Formula	Space group	Case	Functional	Remark	Q (V_Ta mechanism, equilibrium, Ta-rich, from the most stable site) [eV]	Equilibrium activation energy for diffusion by the Ta vacancy mechanism, relative to its most stable site (N-rich limit) [eV]
ditantalum nitride (Ta2N)	P-31m	potassium impurity atoms dissolved, Δμ_i ≤ 0 and vacancy E_f ≥ 0 as the only bounds on the rich limits, no limits from other compounds	PBEsol on r²SCAN geometries	the same calculation in r2SCAN missed its lab check	6.35	4.76
tantalum nitride (TaN)	P-62m	vanadium impurity atoms dissolved, Δμ_i ≤ 0 and vacancy E_f ≥ 0 as the only bounds on the rich limits, no limits from other compounds	RPBE on r²SCAN geometries	the same calculation in r2SCAN missed its lab check; may not be converged with the cell's size; this route is in doubt	5.93	3.96